The reaction Si-H + HBr → Si-Br + H2 of one molecule with one Si-H bond in amorphous SiN:H network in which H makes up 20% of the atoms (Si₄₄N₆₂H₂₆ cell) (one 1.48 Å bond selected for low TS energy, d(Si–H) = 1.48 Å and d(Si–N) = 1.72, 1.73, 1.75 Å at the attacked Si, leaving H bonded to 1 Si) was studied in rev-vdW-DF2 on r2SCAN+rVV10 geometries (remark: the same calculation in r2SCAN+rVV10 missed its lab check on reaction energies; the glass is a bond-switching model), where its reaction energy ΔE (from the isolated molecule and bare glass, byproduct released as gas, negative if favorable) equals -0.80 eV.
Within rev-vdW-DF2, the decomposition of surface-bound CH₃C(C)CH to surface-bound CH₃C(C)C and hydrogen adatom on Ru(0001) (remark: not checked against measurements) is found to have a ΔEr (each adsorbed species calculated separately) of 0.07 eV.